Within DFT-PBEsol, B substituting for N (site 7 of 8) in Ta3Nb3V2N8 in P3m1 (4.17% B) is found to have a lattice constant a of 2.897 Å, a lattice constant c of 22.44 Å, a mean distance from the doped site to its 6 nearest neighbours of 2.223 Å and a change in volume per atom of 0.577 %.
Within DFT-r2SCAN, LiSi2N3 in Cmc21 is found to have a volume of 10 Å³/atom.
Within DFT-PBE, the (11-20) surface of CdZnSeTe in P3m1 (6.4 Å film) (remark: doubtful: it includes the strain energy of another functional's geometry) is found to have a surface energy of 0.2 J/m2.
Al2 Ga1 In1 Sb4 in No. 115 was studied in DFT-PBE, where its lattice constant a equals 4.471 Å and its lattice constant c equals 12.63 Å.
Within DFT-r2SCAN, Br substituting for S (site 1 of 3) in NbMoS3Se in P3m1 (1 in 12) (remark: doubtful: the cells may differ in a second way, such as a distortion that only some of them made, so their differences needn't come from the stated change) is found to have a density of states within about 0.4 eV of the Fermi level of 0.441 states/eV per atom.
Fe3 P1 in No. 82 was studied in DFT-PBEsol, where its lattice constant a equals 8.897 Å and its lattice constant c equals 4.314 Å. As measured, it has a = 9.108 Å (tetragonal).
Within DFT-PBEsol, Al1 As1 In2 Sb2(010) in No. 44 (film 6.6 angstroms in thickness) is found to have an ionization energy of 4.8 eV.
Within DFT-PBEsol, Nb1 Si6 W2(001) in No. 69 (film 20.5 angstroms in thickness) is found to have a surface energy of 2.5 J/m2.
Within DFT-PBEsol, a neutral Al vacancy in wurtzite AlN in P63mc (36-atom cell, Al-rich) is found to have a formation energy of 9.6 eV.
Within DFT (LDA), a 2D form of Bi2 Te3 in No. 166 (1 monolayer) is found to have an ionization energy of 5.5 eV. Measurements on Bi2 Te3 (R-3m) find an ionisation energy of 5.3 eV (photoemission threshold).
Within DFT (LDA), orthorhombic NiGe(010) (film 7.0 angstroms in thickness) is found to have a density of states within about 0.4 eV of the Fermi level of 0.497 states/eV per atom.
The (010) surface of Al2Se3 in Cc (13.4 Å film) was studied in SCAN, where its ionization energy equals 6.3 eV.
Ge substituting for As (Ge_As) in Al1 As1 Ga1 P1 in No. 24 (1 out of 8) was studied in DFT-HSE06, where its computed widest gap near the Fermi level equals 1.464 eV, its computed gap between filled and empty levels equals 0.000 eV and its largest spin moment on one atom equals 0.169 μB.
Within revPBE, the (10-10) surface of hcp Fe in P63/mmc (4.3 Å film) (remark: doubtful) is found to have a work function of 4.5 eV. In the lab, Fe (bcc, Im-3m) shows a work function of 4.6 eV.
A neutral N interstitial in InAlN2 in P3m1 (36-atom cell, from the pure elements) was studied in PBE+D3 (remark: doubtful: it includes the strain energy of another functional's geometry), where its formation energy equals 3.0 eV.
The (0001) surface of Sc2O3 in R-3c (9.4 Å film) was studied in MACE-MPA-0+D3(BJ) (machine-learned potential), where its surface energy equals 1.7 J/m2.